Calculated properties

Task: estimate the PBEsol result for CHf₄N₃ [P3̄m1].
Answer: K0 266 GPa

Q: What does PBEsol give for a (001)-oriented N₃NbSr₂ surface [C2/c] (film thickness 6.2 Å)?
A: The specific surface energy is 0.9 J m-2.